At the PET-MAD-S 1.6 (machine-learned potential) level, Cu₃Al₄ (space group C2/m) (remark: without LO-TO splitting) shows an ω_max(Γ) of 371 cm⁻¹.

According to DFT (PBE), the (110) face of Heusler VCo₂Si (slab thickness = 4.0 Å) has a net magnetization of 0.21 Bohr magnetons per atom.

According to optB88-vdW, PtNiTe₂ (space group P-3m1) has a DOS near EF (about ±0.2 eV) of 0.660 states/eV per atom.

According to MACE-MPA-0 (machine-learned potential), a gallium dopant on a tin site in ordered Sn₀.₅Ge₀.₅ (space group R-3m) (1/14 substitution) has a substitution energy E_sub of -0.19 eV.

According to MS2, InVO₄-III (remark: doubtful: it includes the strain energy of another functional's geometry) has an E_f of -2.05 eV atom⁻¹.

At the DFT (PBEsol) level, the (001) face of rock-salt SnTe (slab thickness = 9.4 Å) shows a valence band maximum below the vacuum level of 4.18 eV.

At the DFT (PBE) level, Nb₄V₂C₃ (space group C2/m) shows a lattice parameter a of 15.90 angstrom, a lattice parameter b of 3.064 angstrom, a lattice constant c of 4.874 angstrom, a D_calc of 7.126 g/cm³, a mean nearest-neighbour (NN) spacing of 2.122 angstrom and a β (conventional cell) of 90.97 °.

At the DFT (PBE) level, Ba2LaCu3O6 (space group P4/mmm) (remark: doubtful) shows a DOS near EF (about ±0.4 eV) of 0.249 states/eV per atom.

At the LAK level, Hg substituting for Y in Y2O3 (space group R-3c) (1 in 12) shows a total spin magnetic moment of the cell of 1 μB and a maximum local spin moment of 0.133 μB.

At the DFT (PBE) level, an antimony dopant on a silicon site (site 1 of 2) in 4H-SiC (1/16 substitution) shows a substitution energy E_sub of 4.67 eV.

At the TPSS level, a neutral silicon monovacancy in ordered Ge₀.₅Si₀.₅O₂ (space group I-4) (30-atom simulation cell, with respect to the elemental phases) (remark: doubtful: it includes the strain energy of another functional's geometry) shows an E_form of 12.00 eV.

According to HSE06@PBE, the (11-20) face of KYF₄ (space group R-3m) (slab thickness = 7.9 Å) has a calculated electronic band gap of 8.50 eV.

At the r2SCAN meta-GGA level, a neutral hafnium monovacancy (site 1 of 2) in Hf₂TiVO₈ (space group P1) (36-atom simulation cell) shows a mean radial displacement of the defect's first coordination shell (positive outward) of 0.160 angstrom and a maximum change in position of a host atom of 0.365 angstrom.

At the r2SCAN meta-GGA level, a nitrogen dopant on a carbon site (4-fold site) in WSiC₂ (space group R3m) (1/14 substitution) shows a lattice parameter a of 3.092 angstrom, a lattice constant c of 16.75 angstrom, an average nearest-neighbor distance at the 4-coordinate dopant site of 1.987 angstrom and a volume change per atom of -0.682 %.

According to GLLB-SC, orthorhombic SiP₂ (space group Pbam) has a hole effective mass (harmonic mean over directions) of 0.779 m₀.

At the DFT (PBE) level, neutral antisite boron on the aluminum sublattice in AlBSb₂ (space group R3m) (28-atom simulation cell, with respect to the elemental phases) (remark: doubtful: it includes the strain energy of another functional's geometry) shows an E_form of 0.78 eV.

According to HSE06@PBE, a 2D sheet of ordered Sn₀.₅Ge₀.₅Sb₂Te₄ (space group P2/m) (2L) has an electron affinity (EA) of 4.06 eV.

At the PBE0 level, K4I2BrCl (space group I4/mmm) shows a calculated electronic band gap of 5.43 eV.

According to DFT (PBE), a neutral O interstitial in CoZnO3 (space group R-3) (40-atom cell) has a total spin magnetic moment of the cell of 7.999 μB and a maximum local spin moment of 0.717 μB.

At the r2SCAN+rVV10 level, a 2D sheet of CdFeBr₄ (space group C2/m) (1L) shows a vacuum work function of 5.38 eV.

According to DFT (PBE), the (010) face of LaLuO₃ (space group P2₁/m) (slab thickness = 3.8 Å) has a mean nearest-neighbour (NN) spacing of 2.145 angstrom, a film thickness (nucleus to nucleus) of 2.529 angstrom and a shortest interatomic contact of 2.061 angstrom.

According to DFT (PBEsol), the (010) face of ordered MnP₀.₅As₀.₅ (space group Pmc2₁) (slab thickness = 17.7 Å) has a surface energy of 2.25 J m-2.

According to SevenNet-0 (machine-learned potential), the (110) surface of chalcopyrite MgSnAs2 (space group I-42d) (10.8 Å film) has a surface energy of 0.48 J m-2.

At the DFT (PBE) level, a copper dopant on a nickel site in Zr₂Ni (space group I4/mcm) (doped with 12.5% copper and biaxially strained by +1.2% in the (001) plane) shows a DOS near EF (about ±0.4 eV) of 1.069 states/eV per atom.

According to DFT (PBE), the (001) face of face-centered cubic Co (slab thickness = 19.4 Å) has a vacuum work function of 4.60 eV. In the lab, Co (fcc, Fm-3m) shows a work function of 5 eV.

According to rVV10, a neutral sulfur monovacancy (site 6 of 7) in Mo₃ReS₇Te (space group P3m1) (36-atom simulation cell) has a DOS near EF (about ±0.4 eV) of 0.260 states/eV per atom.

At the PBE+D3(BJ) level, rutile-type MgH₂ shows a calculated electronic band gap of 3.67 eV.

At the SevenNet-0+D3(BJ) (machine-learned potential) level, a 2D sheet of ordered W₀.₅Mo₀.₅Te₂ (space group Cm) (1L) shows a cleavage energy of 0.59 J m-2.

At the DFT (PBEsol) level, the (010) face of ordered Si₀.₅Sn₀.₅ (space group Cm) (slab thickness 6.3 Å, H-passivated) shows a surface energy referenced to the bulk and molecular H₂ of 0.248 J m-2.

At the DFT-LDA level, CuAu-I ordered In₀.₅Ga₀.₅As (space group P-4m2) shows a lattice parameter a of 4.109 angstrom and a lattice constant c of 5.851 angstrom.

According to DFT (PBEsol), the (010) surface of Ta2WCN2 (space group Amm2) (8.8 Å film) has a vacuum work function of 4.54 eV.

At the DFT (PBEsol) level, a zinc dopant on a lithium site in LiCl (space group R-3m) (+1% biaxial strain in the (111) plane, 1/16 doping) shows a substitution energy E_sub of 3.91 eV.